Simulation summary

formula, case, method, remark, ΔEB(Si 2p) relative to the same atom in the defect-free system [eV]
4H-SiC(1-100) with an overlayer of SiO2, Si atom (bonded to 4 O at 1.57 to 1.71 Å; 3.2 Å from the defect's centre; 2.0 Å into the amorphous SiO2 from the interface) at a Si dangling bond (backed by three C) (charge +1; 0.6 Å into the 4H-SiC from the interface) in a stack, r2SCAN ΔSCF on HSE06 geometries, atoms' shifts narrowly missed their lab check; one small model of the interface; the frozen core made Si's shifts 12% too large in test molecules, 1.24